DFT results

intermetallic NiAl2 (space group P-3m1) was studied in RPBE, where its average DOS within approximately ±0.2 eV of the Fermi level equals 0.388 states/eV per atom and its average electron speed at the Fermi level equals 6.273 10⁵ m/s. ordered Sn0.25Si0.25Ge0.5 (space group P3m1) was studied in PBE, where its average DOS within approximately ±0.2 eV of the Fermi level equals 0.080 states/eV per atom. Within r2SCAN, D022 VPd3 is found to have an average DOS within approximately ±0.2 eV of the Fermi level of 0.797 states/eV per atom, an average electron speed at the Fermi level of 3.387 10⁵ m/s, a spin polarisation in the vicinity of the Fermi level of 43.54 % and a max. atomic spin moment m_s of 1.401 Bohr magnetons. cobalt monophosphide (CoP) (space group Pnma) was studied in rSCAN, where its average DOS within approximately ±0.2 eV of the Fermi level equals 0.478 states/eV per atom.